Calculated properties

Formula  Space group  System  Method  Result
TiTa2N  P4/nmm  -  DFT-r2SCAN  bulk modulus 219 GPa
GdNiAl2  Cmcm  (010) surface  DFT-r2SCAN  work function 2.7 eV
MgAs$_{2}$O$_{6}$  P$\bar{3}$1m, trigonal  -  DFT-HSE06  energy of the cheapest swap of two unlike atoms 6.32 eV
ZnSc$_{4}$S$_{2}$  Cmcm, orthorhombic  -  DFT-r2SCAN  density 3.75 g/cm³; energy above competing phases 8 meV/atom; cohesive energy 4.69 eV/atom; states at Fermi level 0.73 per eV per atom
MoV (130)  Cmmm, orthorhombic  -  DFT-r2SCAN  work function 4.0 eV
ordered AlSb$_{0.5}$As$_{0.5}$  I$\bar{4}$2d, tetragonal  -  DFT-HSE06  calculated least direct gap 1.83 eV
Lu$_{4}$Ba$_{3}$O$_{9}$  R3, rhombohedral  -  DFT-HSE06  least vertical distance from the electrons' band to the next, near its edge, in HSE06, up to 5 eV 0.79 eV
MoCoB2  Pnma  (001) surface, no spin  DFT-r2SCAN  work function 5.0 eV
TlKS$_{3}$  Cmc2$_{1}$, orthorhombic  -  r2SCAN+rVV10  net moment 0.0 μB/atom
Hf$_{3}$Y$_{5}$N$_{8}$  R$\bar{3}$m, rhombohedral  neutral N-site vacancy  DFT-r2SCAN  change of the net moment by a vacancy 0.00 μB
WTaTlO$_{6}$  Ima2, orthorhombic  -  r2SCAN+rVV10  bulk modulus 101 GPa
TaTi$_{3}$C$_{2}$  R$\bar{3}$m, rhombohedral  -  DFT-r2SCAN  density 7.22 g/cm³; energy above competing phases 62 meV/atom; cohesive energy 6.90 eV/atom; states at Fermi level 0.73 per eV per atom
Zr8C4O  P-4m2  -  DFT-r2SCAN  density 6.40 g/cm³; energy above competing phases 72 meV/atom; cohesive energy 7.13 eV/atom; states at Fermi level 0.42 per eV per atom
ordered HfSe$_{1.5}$S$_{1.5}$  Pm, monoclinic  -  r2SCAN+D4  energy of formation -1.2 eV/atom
ZnO  F-43m  -  derived from a search for surface states (r2SCAN)  share of the crystal's semilocal gap that the face keeps 95 %
ordered Sc$_{2}$Se$_{2.5}$S$_{0.5}$  C2/m, monoclinic  -  r2SCAN+rVV10  shear modulus 34 GPa; Young's modulus 83 GPa
Ru$_{3}$Ni$_{3}$Ce$_{2}$B$_{4}$  P6/mmm, hexagonal  -  DFT-r2SCAN  energy of formation -0.5 eV/atom
Sn$_{2}$Mn$_{3}$Ge  P6/mmm, hexagonal  F interstitial  DFT-r2SCAN  binding energy of one added F atom 2.83 eV; volume that one added F atom takes up 3.5 Å³; change of the cell's net moment with one F atom added 0.38 μB
InGeTe$_{3}$ (0001)  R$\bar{3}$, rhombohedral  -  DFT-r2SCAN  surface energy 0.0 J/m2
Sc6TeO12  R-3  -  HSE06 with spin-orbit coupling where it matters, over all directions  mean electron mass 1.99 m_e
ordered Ta$_{0.25}$Nb$_{0.75}$C  Cmmm, orthorhombic  -  DFT-PBEsol  volume 11 Å³/atom
CoZr$_{2}$Si$_{2}$  C2/m, monoclinic  -  DFT-r2SCAN  energy of the cheapest swap of two unlike atoms 2.17 eV
Ca$_{2}$PF  R$\bar{3}$m, rhombohedral  -  DFT-r2SCAN  calculated band gap 1.7 eV
V$_{3}$BaO$_{8}$  P2$_{1}$/m, monoclinic  -  r2SCAN+U+rVV10  energy of formation -2.7 eV/atom